[PBEsol on rescaled r2SCAN geometries] RuAl (ruthenium aluminide) (space group Pm3̄m), freestanding 2.32-nm-thick (110)-oriented thin film, number of atomic layers: 11, T: 300 K, transport axis: [001] (remark: not checked against measurements; functionals differ widely on its moments): width-normalized ballistic conductance at ΔE_F = -0.2 eV = 36.0 G₀/nm, width-normalized ballistic conductance at ΔE_F = -0.1 eV = 36.2 G₀/nm, width-normalized ballistic conductance at ΔE_F = +0.1 eV = 34.2 G₀/nm, width-normalized ballistic conductance at ΔE_F = +0.2 eV = 30.9 G₀/nm
[PBEsol + non-self-consistent spin-orbit coupling on rescaled r2SCAN geometries] MoP (molybdenum phosphide) (space group P6̄m2), freestanding 3.02-nm-thick (0001)-oriented thin film, 19 atomic layers thick, Mo-terminated top and bottom, current in the [112̄0] direction at 300 K (remark: not checked against measurements): width-normalized ballistic conductance at ΔE_F = -0.2 eV = 23.0 G₀/nm, width-normalized ballistic conductance at ΔE_F = -0.1 eV = 24.3 G₀/nm, width-normalized ballistic conductance at ΔE_F = +0.1 eV = 21.7 G₀/nm, width-normalized ballistic conductance at ΔE_F = +0.2 eV = 21.0 G₀/nm
[DFT (r2SCAN)] Al₃Sc (scandium trialuminide) (space group Pm3̄m), freestanding 0.72-nm-thick (110)-oriented thin film, 5 atomic planes, Al termination on each side, ordered N adsorption on the top surface at 4.2 atoms nm⁻², [001] transport at 300 K (remark: not checked against measurements): width-normalized ballistic conductance at ΔE_F = -0.2 eV = 5.50 G₀/nm, width-normalized ballistic conductance at ΔE_F = -0.1 eV = 5.20 G₀/nm, width-normalized ballistic conductance at ΔE_F = +0.1 eV = 3.55 G₀/nm, width-normalized ballistic conductance at ΔE_F = +0.2 eV = 3.36 G₀/nm
[DFT (r2SCAN)] Al (space group Fm-3m), free-standing 0.71 nm thick (110) film, 5 atomic layers, 300 K, current along [001] (remark: not checked against measurements): ballistic electrical conductance per unit transverse length = 9.44 G₀/nm, G_ballistic/A = 1.04 ×10¹⁵ S/m², ballistic conductance per area normalized to the bulk value = 0.703, conductivity relative to bulk at the same constant relaxation time = 0.646
[PBEsol on rescaled r2SCAN geometries] TiSi₂ (titanium disilicide) (space group Fddd), freestanding 0.41-nm-thick (010)-oriented thin film, slab of 6 atomic planes at 300 K, two silicon-terminated surfaces, each cut 0.72 Å above the next titanium plane, current flow parallel to [100], indexed with a shortest and c longest (remark: not checked against measurements; partly reconstructed from the ideal cut; very sensitive to the Fermi level): width-normalized ballistic conductance at ΔE_F = -0.2 eV = 1.63 G₀/nm, width-normalized ballistic conductance at ΔE_F = -0.1 eV = 1.43 G₀/nm, width-normalized ballistic conductance at ΔE_F = +0.1 eV = 2.14 G₀/nm, width-normalized ballistic conductance at ΔE_F = +0.2 eV = 2.83 G₀/nm
[RPBE on rescaled r2SCAN geometries] NiAl (nickel monoaluminide) (space group Pm3̄m), freestanding 1.07-nm-thick (111)-oriented thin film, 13 atomic planes, Al termination on each side, ordered H adsorption on the top surface at 7.1 atoms nm⁻², [12̄1] transport at 300 K (remark: not checked against measurements): ballistic electrical conductance per unit transverse length = 10.6 G₀/nm, G_ballistic/A = 0.751 ×10¹⁵ S/m², ballistic conductance per area normalized to the bulk value = 0.740, conductivity relative to bulk at the same constant relaxation time = 0.529, ballistic conductance relative to the clean film along the same crystal direction = 1.07
[r2SCAN on rescaled PBEsol geometries] CoAl (space group Pm-3m), free-standing 1.2 nm thick (110) film, 6 atomic layers, with 8.9 N atoms/nm² adsorbed in an ordered layer on the top face, 300 K, current along [001] (remark: not checked against measurements): ballistic electrical conductance per unit transverse length = 6.91 G₀/nm, G_ballistic/A = 0.447 ×10¹⁵ S/m², ballistic conductance per area normalized to the bulk value = 1.07, conductivity relative to bulk at the same constant relaxation time = 0.679, ballistic conductance relative to the clean film along the same crystal direction = 0.653
[RPBE on rescaled r2SCAN geometries] PtAl (space group P213), free-standing 2.93 nm thick (100) film, 24 atomic layers, both faces Al/Pt-terminated and cut 0.92 Å above the next Al/Pt layer, 300 K, current along the more conductive in-plane <100> axis (remark: not checked against measurements): ballistic electrical conductance per unit transverse length = 7.08 G₀/nm, G_ballistic/A = 0.185 ×10¹⁵ S/m², ballistic conductance per area normalized to the bulk value = 0.798, conductivity relative to bulk at the same constant relaxation time = 0.768
[DFT (r2SCAN)] NiSi₂ (nickel disilicide) (space group Fm3̄m), freestanding 1.71-nm-thick (110)-oriented thin film, number of atomic layers: 9, T: 300 K, transport axis: [001] (remark: not checked against measurements): width-normalized ballistic conductance at ΔE_F = -0.2 eV = 9.36 G₀/nm, width-normalized ballistic conductance at ΔE_F = -0.1 eV = 10.3 G₀/nm, width-normalized ballistic conductance at ΔE_F = +0.1 eV = 12.3 G₀/nm, width-normalized ballistic conductance at ΔE_F = +0.2 eV = 12.8 G₀/nm
[PBEsol + non-self-consistent spin-orbit coupling on rescaled r2SCAN geometries] PtSi (space group Pnma), free-standing 1.19 nm thick (001) film, 16 atomic layers, both faces Si-terminated and cut 0.66 Å above the next Pt layer, 300 K, current along [100] (remark: not checked against measurements): width-normalized ballistic conductance at ΔE_F = -0.2 eV = 4.82 G₀/nm, width-normalized ballistic conductance at ΔE_F = -0.1 eV = 4.49 G₀/nm, width-normalized ballistic conductance at ΔE_F = +0.1 eV = 4.52 G₀/nm, width-normalized ballistic conductance at ΔE_F = +0.2 eV = 5.78 G₀/nm
[PBEsol + non-self-consistent spin-orbit coupling on rescaled r2SCAN geometries] Pd2Si (space group P-62m), free-standing 0.65 nm thick (11-20) film, 10 atomic layers, unlike faces with the top one Pd-terminated and cut 0.44 Å above the next Pd layer, 300 K, current along [0001] (remark: not checked against measurements): ballistic electrical conductance per unit transverse length = 4.62 G₀/nm, G_ballistic/A = 0.556 ×10¹⁵ S/m², ballistic conductance per area normalized to the bulk value = 1.17, conductivity relative to bulk at the same constant relaxation time = 0.866
[RPBE on rescaled r2SCAN geometries] Ir (iridium) (space group Fm3̄m), freestanding 0.67-nm-thick (111)-oriented thin film, slab of 3 atomic layers, ordered H adlayer (7.8 atoms/nm²) on the top surface, 300 K, transport along [101̄] (remark: not checked against measurements): ballistic electrical conductance per unit transverse length = 12.9 G₀/nm, G_ballistic/A = 1.49 ×10¹⁵ S/m², ballistic conductance per area normalized to the bulk value = 0.747, conductivity relative to bulk at the same constant relaxation time = 0.583, ballistic conductance relative to the clean film along the same crystal direction = 0.718
[PBEsol on rescaled r2SCAN geometries] Rh (rhodium) (space group Fm3̄m), freestanding 1.33-nm-thick (100)-oriented thin film, number of atomic layers: 7, T: 300 K, transport axis: [001] (remark: not checked against measurements): ballistic electrical conductance per unit transverse length = 31.6 G₀/nm, G_ballistic/A = 1.85 ×10¹⁵ S/m², ballistic conductance per area normalized to the bulk value = 0.772, conductivity relative to bulk at the same constant relaxation time = 0.608
[DFT (r2SCAN)] WSi2 (space group I4/mmm), free-standing 2.27 nm thick (110) film, 10 atomic layers, 300 K, current along [1-1-1] (remark: not checked against measurements): width-normalized ballistic conductance at ΔE_F = -0.2 eV = 9.58 G₀/nm, width-normalized ballistic conductance at ΔE_F = -0.1 eV = 7.46 G₀/nm, width-normalized ballistic conductance at ΔE_F = +0.1 eV = 8.03 G₀/nm, width-normalized ballistic conductance at ΔE_F = +0.2 eV = 7.78 G₀/nm
[r2SCAN on rescaled PBEsol geometries] Co (cobalt) (space group Fm3̄m), freestanding 1.21-nm-thick (100)-oriented thin film, number of atomic layers: 7, T: 300 K, transport axis: [001] (remark: not checked against measurements): width-normalized ballistic conductance at ΔE_F = -0.2 eV = 19.0 G₀/nm, width-normalized ballistic conductance at ΔE_F = -0.1 eV = 18.8 G₀/nm, width-normalized ballistic conductance at ΔE_F = +0.1 eV = 20.2 G₀/nm, width-normalized ballistic conductance at ΔE_F = +0.2 eV = 20.8 G₀/nm
[DFT (r2SCAN)] Ru (space group P63/mmc), free-standing 1.17 nm thick (10-10) film, 10 atomic layers, both faces Ru-terminated and cut 0.78 Å above the next layer, with 8.7 N atoms/nm² adsorbed in an ordered layer on the top face, 300 K, current along [0001] (remark: not checked against measurements; magnetic here, unlike the bulk, perhaps spuriously; functionals differ widely on its moments): width-normalized ballistic conductance at ΔE_F = -0.2 eV = 11.8 G₀/nm, width-normalized ballistic conductance at ΔE_F = -0.1 eV = 11.9 G₀/nm, width-normalized ballistic conductance at ΔE_F = +0.1 eV = 13.6 G₀/nm, width-normalized ballistic conductance at ΔE_F = +0.2 eV = 13.6 G₀/nm
[RPBE on rescaled r2SCAN geometries] IrAl (space group Pm-3m), free-standing 1.06 nm thick (110) film, 5 atomic layers, with 7.9 H atoms/nm² adsorbed in an ordered layer on the top face, 300 K, current along [1-10] (remark: not checked against measurements): ballistic electrical conductance per unit transverse length = 5.65 G₀/nm, G_ballistic/A = 0.408 ×10¹⁵ S/m², ballistic conductance per area normalized to the bulk value = 1.27, conductivity relative to bulk at the same constant relaxation time = 1.29, ballistic conductance relative to the clean film along the same crystal direction = 0.773
[PBEsol on rescaled r2SCAN geometries] NiSi (space group Pnma), free-standing 0.67 nm thick (010) film, 4 atomic layers, with 3.5 F atoms/nm² adsorbed in an ordered layer on the top face, 300 K, current along [001] (remark: not checked against measurements): ballistic electrical conductance per unit transverse length = 3.25 G₀/nm, G_ballistic/A = 0.378 ×10¹⁵ S/m², ballistic conductance per area normalized to the bulk value = 0.740, conductivity relative to bulk at the same constant relaxation time = 0.370, ballistic conductance relative to the clean film along the same crystal direction = 0.778
[PBEsol on rescaled r2SCAN geometries] ZrN (zirconium nitride) (space group Fm3̄m), freestanding 1.83-nm-thick (100)-oriented thin film, number of atomic layers: 8, T: 300 K, transport axis: [001] (remark: not checked against measurements): width-normalized ballistic conductance at ΔE_F = -0.2 eV = 21.7 G₀/nm, width-normalized ballistic conductance at ΔE_F = -0.1 eV = 22.1 G₀/nm, width-normalized ballistic conductance at ΔE_F = +0.1 eV = 22.8 G₀/nm, width-normalized ballistic conductance at ΔE_F = +0.2 eV = 23.8 G₀/nm
[PBEsol on rescaled r2SCAN geometries] MoSi₂ (molybdenum disilicide) (space group I4/mmm), freestanding 1.95-nm-thick (001)-oriented thin film, [010] transport at 300 K, 15 atomic layers, two Si-terminated surfaces with an as-cut outer Si–Mo interlayer distance of 1.29 Å (remark: not checked against measurements): width-normalized ballistic conductance at ΔE_F = -0.2 eV = 6.36 G₀/nm, width-normalized ballistic conductance at ΔE_F = -0.1 eV = 4.86 G₀/nm, width-normalized ballistic conductance at ΔE_F = +0.1 eV = 5.98 G₀/nm, width-normalized ballistic conductance at ΔE_F = +0.2 eV = 7.70 G₀/nm
[RPBE on rescaled r2SCAN geometries] Mo (space group Im-3m), free-standing 1.78 nm thick (110) film, 8 atomic layers, 300 K, current along [1-1-1] (remark: not checked against measurements): ballistic electrical conductance per unit transverse length = 30.6 G₀/nm, G_ballistic/A = 1.32 ×10¹⁵ S/m², ballistic conductance per area normalized to the bulk value = 1.08, conductivity relative to bulk at the same constant relaxation time = 0.906
[PBEsol on rescaled r2SCAN geometries] CoSi₂ (cobalt disilicide) (space group Fm3̄m), freestanding 2.45-nm-thick (111)-oriented thin film, [101̄] transport at 300 K, 24 atomic layers, two Si-terminated surfaces with an as-cut outer Si–Co interlayer distance of 0.77 Å (remark: not checked against measurements): width-normalized ballistic conductance at ΔE_F = -0.2 eV = 26.1 G₀/nm, width-normalized ballistic conductance at ΔE_F = -0.1 eV = 24.1 G₀/nm, width-normalized ballistic conductance at ΔE_F = +0.1 eV = 23.0 G₀/nm, width-normalized ballistic conductance at ΔE_F = +0.2 eV = 20.4 G₀/nm
[RPBE on rescaled r2SCAN geometries] WC (tungsten carbide) (space group P6̄m2), freestanding 1.17-nm-thick (112̄0)-oriented thin film, number of atomic layers: 8, T: 300 K, transport axis: [0001] (remark: not checked against measurements; functionals differ widely on its moments): width-normalized ballistic conductance at ΔE_F = -0.2 eV = 5.54 G₀/nm, width-normalized ballistic conductance at ΔE_F = -0.1 eV = 6.17 G₀/nm, width-normalized ballistic conductance at ΔE_F = +0.1 eV = 8.35 G₀/nm, width-normalized ballistic conductance at ΔE_F = +0.2 eV = 8.86 G₀/nm
[PBEsol on rescaled r2SCAN geometries] NbAs (niobium arsenide) (space group I4₁md), freestanding 0.69-nm-thick (100)-oriented thin film, number of atomic layers: 4, T: 300 K, transport axis: [001] (remark: not checked against measurements; a slightly lower magnetic state may exist): ballistic electrical conductance per unit transverse length = 2.24 G₀/nm, G_ballistic/A = 0.252 ×10¹⁵ S/m², ballistic conductance per area normalized to the bulk value = 11.3, conductivity relative to bulk at the same constant relaxation time = 8.68